DFT results

Compound & Symmetry & System & Theory & Remark & Result \\
\hline
surface reaction (CH₃)₂NNH₂_ads → CH₃N(CH₂)NH₂_ads + H_ads on Rh(111) with 3.0 × 10¹⁴ cm⁻² of preadsorbed PF₃ & - & 1.01 nm² of surface per periodic cell & rev-vdW-DF2 & this method missed its lab check on clean surfaces' barriers; the barrier may be too high, as the path starts above the reactants' lowest state; the layer rearranges into a higher form than its reference, and a lower one may exist; any barrier to entering the layer is left out & saddle-point energy with respect to the gaseous reactant -0.92 eV \\
reaction Ti(N(CH3)2)4(g) + SiH3CH3(g) → TiSi(s) + 4 CH3NCH2(g) + 3 H2(g) + CH4(g) & - & - & optB88-vdW//rev-vdW-DF2 & this method missed its lab check, putting depositions too far uphill & ΔE_elec of reaction 4.90 eV; Gibbs free energy change at 200 °C for gaseous reactants and products each at 1 bar 0.45 eV; Gibbs free energy change at 300 °C for gaseous reactants and products each at 1 bar -0.34 eV; Gibbs free energy change at 400 °C for gaseous reactants and products each at 1 bar -1.14 eV \\
hafnon (hafnium orthosilicate) & - & substitutional boron impurity at the silicon site paired with a substitutional aluminum impurity at the silicon site, charge -1, spin 1/2, about Cs symmetry, nucleus: O with 1 Al at 1.73 Å and 2 Hf at 2.04 to 2.15 Å, 2.77 Å from the atom with the most spin, mean of 2 alike & HSE06 & the sign means little, as η is near 1 & nuclear quadrupole coupling constant of ¹⁷O 1.16 MHz; electric field gradient asymmetry parameter 0.90 \\
adsorbate-free Y₂O₃(111) (bixbyite) & - & reaction Y(SCH3)2* + CH3SH(g) → Y(SCH3)3* + H* (on O) at a top Y atom (originally bonded to 5 O), simulation cell with a 1.94 nm² cross-section parallel to the surface & RPBE//r2SCAN+rVV10 & not checked against measurements; a state may be metastable & reaction energy for uptake of the ligand -0.60 eV \\
gas-phase ligand exchange B(CH3)3 + Si(CH3)3(N(CH3)2) → B(CH3)2(N(CH3)2) + Si(CH3)4 & - & - & ωB97M-V//ωB97X-D3(BJ) & not checked against measurements & ΔrH(298 K) -72.2 kJ mol⁻¹; ΔG_rxn (100 °C, 1 bar) -64.0 kJ mol⁻¹; ΔG_rxn (200 °C, 1 bar) -62.8 kJ mol⁻¹; ΔG_rxn (300 °C, 1 bar) -61.7 kJ mol⁻¹; ΔG_rxn (400 °C, 1 bar) -60.8 kJ mol⁻¹ \\
Al2SbAs & P-4m2 & interstitial O, an ordered alloy & r2SCAN+rVV10 & - & d_min(O–Al), q = +1 1.81 Å; d_min(O–Al), q = 0 1.81 Å; d_min(O–Al), q = -1 1.83 Å; d_min(O–Al), q = -2 1.99 Å \\
a-In-Ga-O (cation ratio In:Ga = 1:1) & - & nearest metal to an H on metal at an O vacancy holding two H (charge +2) & HSE06 ΔSCF on r2SCAN geometries & not checked against measurements; a learned potential made the glass; some sites aren't minima in HSE06 & intersite spread in the chemical shift of the Ga 2p photoelectron binding energy (1σ, restricted to the 7 sites where that atom is Ga) 0.31 eV \\
[11̄0] Σ3 (110)/(114) asymmetric tilt GB in rock-salt HfN & - & - & r2SCAN + Landauer transport & this method missed its lab check on pure metals' clean boundaries; may include another fault beside the boundary; a lower structure may exist; may not be converged & ASR (area-specific resistance) 1.81 fΩ m²; 1 − T̄ for electrons incident from the (110) grain (T̄ = mean transmission probability) 67.9 %; 1 − T̄ for electrons incident from the (114) grain (T̄ = mean transmission probability) 66.5 %; area-normalised Landauer conductance, G/A 0.3711 ×10¹⁵ S/m² \\
step Si₂H₆* → SiH₃SiH₂* + H* on EtCp-precovered NiSi(111) (Ni/Si termination, 1.9 EtCp nm⁻²) & - & 1.54 nm² of surface per periodic cell & r2SCAN+rVV10//rev-vdW-DF2 & the same calculation in rev-vdW-DF2 missed its lab check on clean surfaces' barriers; any barrier to entering the layer is left out; the top lies below the separated reactants or products & saddle-point energy with respect to the gaseous reactant -0.51 eV \\
Sb_5 cluster on monolayer MoTe₂ & - & lowest-energy structure found, unreacted with the surface & rev-vdW-DF2 & the same calculation in r2SCAN+rVV10 missed its lab check & Eb = [n E_adatom/slab − E_cluster/slab − (n − 1) E_slab]/n 1.86 eV; E_detach (one atom to an isolated adatom) 1.36 eV; per-atom atomisation energy of the adsorbed cluster into gas-phase atoms, leaving the clean slab 2.44 eV; energy to split into supported clusters of 3 and 2 atoms 2.06 eV \\
first transition state in the aqueous cleavage of the Si-O bond of Si(C(CH3)3)(OH)2-OSiH3 (a cluster model of a low-k film or a silane's monolayer) by water (helped by H3PO4) & - & 3 further explicit waters, etchant at 1 mol/L, associative path; at this point: Si-O forms and 2 H transfers & ωB97M-V/SMD//B3LYP-D4 & - & Si–O(leaving group) Wiberg bond index 0.46; central Si atomic charge (IAO) 1.75 e; net atomic charge of the leaving O from IAO population analysis -0.89 e; forming-bond Si–O Wiberg index 0.32 \\
β-Si₃N₄(0001) with a mixed termination of 6.0 NH₂ nm⁻² and 6.0 NH nm⁻² & - & etch step (*N)2(*NH)Si(OH) + H2O(g) + H2O(g) → (*N)(*NH)Si(OH)2 + *NH + H2O(g) (H2O breaking the Si-N back bond (to *N), with a second H2O as the proton's relay), computational cell spanning 1.50 nm² in the surface plane & transition-state theory on r2SCAN+rVV10 & this method missed its lab check on barriers; a lower path may exist & log10 of the elementary-step rate constant in s⁻¹ from the adsorbed state at T = 25 °C -23.3; log10 of the elementary-step rate constant in s⁻¹ from the adsorbed state at T = 250 °C -8.4; log10 of the elementary-step rate constant in s⁻¹ from the adsorbed state at T = 600 °C -0.4 \\